Computed values

SnSi₅ [I4̄m2, no. 119], at 4.5 GPa by r²SCAN -> volume 21.2 Å³/atom
Ru2ZrN [Cmmm] by HSE -> theoretical band gap 0.00 eV
Au₄Se₄IBr₃ [P1, no. 1] by DD-PBE0 -> theoretical smallest direct gap 1.204 eV
AlPO4 [P21], +2.4% biaxial strain in the (001) plane, other dimensions held by GGA-PBEsol (remark: without LO-TO splitting) -> highest zone-center phonon 1242 cm-1